The (111) surface of Rb2KInF6 in Fm-3m was studied in r²SCAN (remark: perhaps lowered by a distortion), where its surface energy per unit area equals 0.33 J m⁻².